DFT results

Calculations on MnFeSb (F-43m) (double counting: fixed, kelvin: 600) with r2SCAN+DMFT at 600 K with a fixed double counting, paramagnetic yield a DMFT bandgap E_g in the PM phase of 0.0 eV, a largest screened local moment along one axis from paramagnetic DMFT of 3.36 μ_B and a max. local √⟨m_z²⟩ (DMFT) of 3.59 μ_B. Calculations on Ni6RuZn (Fm-3m) (double counting: fixed, kelvin: 600) with r2SCAN+DMFT at 600 K with a fixed double counting, paramagnetic yield a DMFT bandgap E_g in the PM phase of 0.0 eV. With r2SCAN+DMFT at 600 K, paramagnetic, we obtain for Ag2BiCu4O8 (I4/mmm) (double counting: following, kelvin: 600) a DMFT bandgap E_g in the PM phase of 0.0 eV. With r2SCAN+DMFT at 600 K with a fixed double counting, paramagnetic, we obtain for CoNi12Ga2Sb (I4/mmm) (double counting: fixed, kelvin: 600) a DMFT bandgap E_g in the PM phase of 0.0 eV. With r2SCAN+DMFT at 600 K with a fixed double counting, paramagnetic, we obtain for Y2Co9Si (Immm) (double counting: fixed, kelvin: 600) a DMFT bandgap E_g in the PM phase of 0.0 eV. Calculations on Co5Si (P4/mmm) (double counting: fixed, kelvin: 600) with r2SCAN+DMFT at 600 K with a fixed double counting, paramagnetic yield a DMFT bandgap E_g in the PM phase of 0.0 eV. Calculations on HfMnCo4 (F-43m) (double counting: fixed, kelvin: 600) with r2SCAN+DMFT at 600 K with a fixed double counting, paramagnetic yield a DMFT bandgap E_g in the PM phase of 0.0 eV, a largest screened local moment along one axis from paramagnetic DMFT of 3.60 μ_B and a max. local √⟨m_z²⟩ (DMFT) of 3.76 μ_B. With r2SCAN+DMFT at 600 K with a fixed double counting, paramagnetic, we obtain for Rh2FeGa (Fm-3m) (double counting: fixed, kelvin: 600) a DMFT bandgap E_g in the PM phase of 0.0 eV, a largest screened local moment along one axis from paramagnetic DMFT of 2.99 μ_B and a max. local √⟨m_z²⟩ (DMFT) of 3.12 μ_B.